Within LAK ΔSCF on r2SCAN geometries, a Ga atom (neighbours O at 1.84, 1.88 and 1.88 Å; H at 1.58 Å; nearest metal Zn at 2.91 Å; 1.58 Å from the defect) at an O vacancy holding two H (charge 0; as two H on metals; the missing O was bonded to 1 In and 2 Ga; nearest metals Ga at 1.6 Å, In at 2.2 Å, Ga at 2.5 Å, Zn at 2.9 Å and Ga at 3.6 Å) in amorphous InGaZnO₄ with a low mass density of 5.53 g cm⁻³ (remark: not checked against measurements; a learned potential made the glass) is found to have a core-level Ga 2p binding-energy shift (relative to its element's mean in the defect-free film) of 0.01 eV.